DFT results

- periclase (MgO), defect pair of an O vacancy and O-site N, charge 0, spin 1/2, about C2v symmetry, nucleus: Mg with 5 O at 2.02 to 2.09 Å, with the most spin, mean of 2 alike: DD-PBE0 on HSE06 geometries (remark: the isotropic part lacks core polarization) isotropic HFCC of magnesium-25 -13.6 MHz, anisotropic ²⁵Mg hyperfine coupling constant b (A∥ = a + 2b) -1.59 MHz